Computed values

With rev-vdW-DF2, we obtain for adsorbed HF on bare Mo(110) (adsorbed without dissociation, 0.89/nm²) (remark: at best metastable, as a reacted form is lower in r2SCAN+rVV10) a shortest bond from adsorbate F to surface Mo of 2.45 Å.
Calculations on F adatom on the bare β-Mo2N(001) surface (adsorbate loading of 0.69 per nm²) with RPBE (remark: the surface is metastable, as it has a lower form; a bond of the surface opens) yield a shortest bond from adsorbate F to surface Mo of 1.94 Å.